KAgZnSeS in P-1 | DD-r2SCANH | calculated E_g: 3.24 eV